Computed values

At the Boltzmann equation in PET-MAD, on a structure that the potential relaxed and DFT didn't, with Mg's mass set to 51.7 level, Mg$_3$As$_2$O$_8$ [#14] (temperature: 300, mass of: Mg, mass: 51.7) shows a mean phonon thermal conductivity at 300 K from ML-potential Boltzmann transport with mass substitution on one element of 5.05 W m-1 K-1, a κ$_L$ along the highest-κ$_L$ direction with one element's mass modified (BTE, MLIP, 300 K) of 6.50 W m-1 K-1, a Boltzmann-transport lattice thermal conductivity κ$_l$ along the poorest-conducting direction at 300 K from a machine-learned force field after mass substitution on one element of 4.30 W m-1 K-1, a ratio of κ$_{ph}$ along the most conductive direction to that along the least conductive at 300 K with one element assigned a different mass (Boltzmann transport, ML force field) of 1.51, a directionally averaged lattice thermal conductivity of the isotopically pure crystal at 300 K from the Boltzmann transport equation using a machine-learned interatomic potential, with a modified mass for one element of 5.10 W m-1 K-1 and an average fractional linewidth Γ/ω at T = 300 K from the ML-potential phonon BTE with a fictitious mass for one atomic species of 1.65 %.
At the Boltzmann equation in PET-MAD, on a structure that the potential relaxed and DFT didn't, with Zn's mass set to 24.3 level, ZnS (zinc(II) sulfide) [#216] (temperature: 300, mass of: Zn, mass: 24.3) shows a mean phonon thermal conductivity at 300 K from ML-potential Boltzmann transport with mass substitution on one element of 45.99 W m-1 K-1, a κ$_L$ along the highest-κ$_L$ direction with one element's mass modified (BTE, MLIP, 300 K) of 45.99 W m-1 K-1, a Boltzmann-transport lattice thermal conductivity κ$_l$ along the poorest-conducting direction at 300 K from a machine-learned force field after mass substitution on one element of 45.99 W m-1 K-1, a ratio of κ$_{ph}$ along the most conductive direction to that along the least conductive at 300 K with one element assigned a different mass (Boltzmann transport, ML force field) of 1.00, a directionally averaged lattice thermal conductivity of the isotopically pure crystal at 300 K from the Boltzmann transport equation using a machine-learned interatomic potential, with a modified mass for one element of 48.81 W m-1 K-1 and an average fractional linewidth Γ/ω at T = 300 K from the ML-potential phonon BTE with a fictitious mass for one atomic species of 0.70 %.
At the Boltzmann equation in PET-MAD, on a structure that the potential relaxed and DFT didn't, with Y's mass set to 45 level, YVO$_4$ (yttrium orthovanadate) [#141] (temperature: 300, mass of: Y, mass: 45.0) shows a mean phonon thermal conductivity at 300 K from ML-potential Boltzmann transport with mass substitution on one element of 10.92 W m-1 K-1, a κ$_L$ along the highest-κ$_L$ direction with one element's mass modified (BTE, MLIP, 300 K) of 15.17 W m-1 K-1, a Boltzmann-transport lattice thermal conductivity κ$_l$ along the poorest-conducting direction at 300 K from a machine-learned force field after mass substitution on one element of 8.79 W m-1 K-1, a ratio of κ$_{ph}$ along the most conductive direction to that along the least conductive at 300 K with one element assigned a different mass (Boltzmann transport, ML force field) of 1.73, a directionally averaged lattice thermal conductivity of the isotopically pure crystal at 300 K from the Boltzmann transport equation using a machine-learned interatomic potential, with a modified mass for one element of 10.94 W m-1 K-1 and an average fractional linewidth Γ/ω at T = 300 K from the ML-potential phonon BTE with a fictitious mass for one atomic species of 1.67 %.
At the Boltzmann equation in PET-MAD, on a structure that the potential relaxed and DFT didn't, with Be's mass set to 65.4 level, ZnBeO$_2$ [#122] (temperature: 300, mass of: Be, mass: 65.4) shows a mean phonon thermal conductivity at 300 K from ML-potential Boltzmann transport with mass substitution on one element of 26.02 W m-1 K-1, a κ$_L$ along the highest-κ$_L$ direction with one element's mass modified (BTE, MLIP, 300 K) of 27.83 W m-1 K-1, a Boltzmann-transport lattice thermal conductivity κ$_l$ along the poorest-conducting direction at 300 K from a machine-learned force field after mass substitution on one element of 22.40 W m-1 K-1, a ratio of κ$_{ph}$ along the most conductive direction to that along the least conductive at 300 K with one element assigned a different mass (Boltzmann transport, ML force field) of 1.24, a directionally averaged lattice thermal conductivity of the isotopically pure crystal at 300 K from the Boltzmann transport equation using a machine-learned interatomic potential, with a modified mass for one element of 27.23 W m-1 K-1 and an average fractional linewidth Γ/ω at T = 300 K from the ML-potential phonon BTE with a fictitious mass for one atomic species of 1.23 %.
At the Boltzmann equation in PET-OMat, on a structure that the potential relaxed and DFT didn't, with Ge's mass set to 58.7 level, MgNiGe$_3$O$_8$ [#166] (temperature: 300, mass of: Ge, mass: 58.7) shows a mean phonon thermal conductivity at 300 K from ML-potential Boltzmann transport with mass substitution on one element of 10.71 W m-1 K-1, a κ$_L$ along the highest-κ$_L$ direction with one element's mass modified (BTE, MLIP, 300 K) of 13.75 W m-1 K-1, a Boltzmann-transport lattice thermal conductivity κ$_l$ along the poorest-conducting direction at 300 K from a machine-learned force field after mass substitution on one element of 4.62 W m-1 K-1, a ratio of κ$_{ph}$ along the most conductive direction to that along the least conductive at 300 K with one element assigned a different mass (Boltzmann transport, ML force field) of 2.97, a directionally averaged lattice thermal conductivity of the isotopically pure crystal at 300 K from the Boltzmann transport equation using a machine-learned interatomic potential, with a modified mass for one element of 10.91 W m-1 K-1 and an average fractional linewidth Γ/ω at T = 300 K from the ML-potential phonon BTE with a fictitious mass for one atomic species of 2.10 %.
According to Boltzmann equation in PET-MAD, on a structure that the potential relaxed and DFT didn't, with Mg's mass set to 50.9, MgCO$_3$ (magnesium carbonate) [#167] (temperature: 300, mass of: Mg, mass: 50.9) has a mean phonon thermal conductivity at 300 K from ML-potential Boltzmann transport with mass substitution on one element of 10.57 W m-1 K-1, a κ$_L$ along the highest-κ$_L$ direction with one element's mass modified (BTE, MLIP, 300 K) of 10.80 W m-1 K-1, a Boltzmann-transport lattice thermal conductivity κ$_l$ along the poorest-conducting direction at 300 K from a machine-learned force field after mass substitution on one element of 10.46 W m-1 K-1, a ratio of κ$_{ph}$ along the most conductive direction to that along the least conductive at 300 K with one element assigned a different mass (Boltzmann transport, ML force field) of 1.03, a directionally averaged lattice thermal conductivity of the isotopically pure crystal at 300 K from the Boltzmann transport equation using a machine-learned interatomic potential, with a modified mass for one element of 11.01 W m-1 K-1 and an average fractional linewidth Γ/ω at T = 300 K from the ML-potential phonon BTE with a fictitious mass for one atomic species of 0.90 %.
At the Boltzmann equation in PET-OMat, on a structure that the potential relaxed and DFT didn't, with Li's mass set to 63.5 level, LiMnVO$_4$ [#63] (temperature: 300, mass of: Li, mass: 63.5) shows a mean phonon thermal conductivity at 300 K from ML-potential Boltzmann transport with mass substitution on one element of 2.71 W m-1 K-1, a κ$_L$ along the highest-κ$_L$ direction with one element's mass modified (BTE, MLIP, 300 K) of 3.14 W m-1 K-1, a Boltzmann-transport lattice thermal conductivity κ$_l$ along the poorest-conducting direction at 300 K from a machine-learned force field after mass substitution on one element of 2.07 W m-1 K-1, a ratio of κ$_{ph}$ along the most conductive direction to that along the least conductive at 300 K with one element assigned a different mass (Boltzmann transport, ML force field) of 1.52, a directionally averaged lattice thermal conductivity of the isotopically pure crystal at 300 K from the Boltzmann transport equation using a machine-learned interatomic potential, with a modified mass for one element of 2.75 W m-1 K-1 and an average fractional linewidth Γ/ω at T = 300 K from the ML-potential phonon BTE with a fictitious mass for one atomic species of 5.42 %.
At the Boltzmann equation in PET-MAD, on a structure that the potential relaxed and DFT didn't, with Mo's mass set to 127.6 level, In$_2$MoO$_6$ [#136] (temperature: 300, mass of: Mo, mass: 127.6) shows a mean phonon thermal conductivity at 300 K from ML-potential Boltzmann transport with mass substitution on one element of 8.59 W m-1 K-1, a κ$_L$ along the highest-κ$_L$ direction with one element's mass modified (BTE, MLIP, 300 K) of 9.06 W m-1 K-1, a Boltzmann-transport lattice thermal conductivity κ$_l$ along the poorest-conducting direction at 300 K from a machine-learned force field after mass substitution on one element of 7.65 W m-1 K-1, a ratio of κ$_{ph}$ along the most conductive direction to that along the least conductive at 300 K with one element assigned a different mass (Boltzmann transport, ML force field) of 1.18, a directionally averaged lattice thermal conductivity of the isotopically pure crystal at 300 K from the Boltzmann transport equation using a machine-learned interatomic potential, with a modified mass for one element of 8.65 W m-1 K-1 and an average fractional linewidth Γ/ω at T = 300 K from the ML-potential phonon BTE with a fictitious mass for one atomic species of 2.93 %.
At the Boltzmann equation in PET-MAD, on a structure that the potential relaxed and DFT didn't, with Bi's mass set to 74.9 level, AcBi [#225] (temperature: 300, mass of: Bi, mass: 74.9) (remark: without scattering by electrons; metallic, and in good metals electrons carry most of the heat; the lattice part leaves out scattering by electrons, so may be too high) shows a mean phonon thermal conductivity at 300 K from ML-potential Boltzmann transport with mass substitution on one element of 5.13 W m-1 K-1, a κ$_L$ along the highest-κ$_L$ direction with one element's mass modified (BTE, MLIP, 300 K) of 5.13 W m-1 K-1, a Boltzmann-transport lattice thermal conductivity κ$_l$ along the poorest-conducting direction at 300 K from a machine-learned force field after mass substitution on one element of 5.13 W m-1 K-1, a directionally averaged lattice thermal conductivity of the isotopically pure crystal at 300 K from the Boltzmann transport equation using a machine-learned interatomic potential, with a modified mass for one element of 5.13 W m-1 K-1, a κ$_L$ along a at 300 K (MLIP + BTE, one element's mass changed) of 5.13 W m-1 K-1 and a κ$_{ph}$,b (300 K, BTE with an ML potential, modified mass for one atomic species) of 5.13 W m-1 K-1.
At the Boltzmann equation in PET-MAD, on a structure that the potential relaxed and DFT didn't, with Ga's mass set to 50.9 level, In$_3$GaO$_6$ [#206] (temperature: 300, mass of: Ga, mass: 50.9) shows a mean phonon thermal conductivity at 300 K from ML-potential Boltzmann transport with mass substitution on one element of 7.42 W m-1 K-1, a κ$_L$ along the highest-κ$_L$ direction with one element's mass modified (BTE, MLIP, 300 K) of 7.42 W m-1 K-1, a Boltzmann-transport lattice thermal conductivity κ$_l$ along the poorest-conducting direction at 300 K from a machine-learned force field after mass substitution on one element of 7.42 W m-1 K-1, a ratio of κ$_{ph}$ along the most conductive direction to that along the least conductive at 300 K with one element assigned a different mass (Boltzmann transport, ML force field) of 1.00, a directionally averaged lattice thermal conductivity of the isotopically pure crystal at 300 K from the Boltzmann transport equation using a machine-learned interatomic potential, with a modified mass for one element of 7.43 W m-1 K-1 and an average fractional linewidth Γ/ω at T = 300 K from the ML-potential phonon BTE with a fictitious mass for one atomic species of 2.26 %.